Simulation summary

Formula & Symmetry & System & Method & Remark & Result \\
\hline
Ag2Ca & P6/mmm, hexagonal & - & PBEsol & - & density of electronic states g(E) within roughly 0.4 eV on either side of the Fermi level 0.395 states/eV per atom \\
GdCsS2 & R-3m, rhombohedral & - & PBEsol & - & formation energy -1.9 eV/atom \\
delafossite copper(I) aluminate & R-3m, rhombohedral & - & PBEsol & - & formation energy -2.1 eV/atom \\
CuRuMg2 & P4/mmm, tetragonal & - & WC & - & theoretical energy gap 0.0 eV \\
Mn3Ti3O & P31m, trigonal & superlattice with a 1 + 1 repeat & MACE-MPA-0 (machine-learned potential) & - & compression modulus 88 GPa \\
yttrium tantalate (YTaO4) & Cmc2_1, orthorhombic & - & r2SCAN & doubtful & electron band mass 1.59 mₑ \\
CdAgCsSe2 & I-4m2, tetragonal & - & MS-PBEl & doubtful: it includes the strain energy of another functional's geometry & formation energy -0.7 eV/atom \\
KFe2Se2 & I4/mmm, tetragonal & - & r2SCAN & - & net spin moment 1.3 Bohr magnetons per atom \\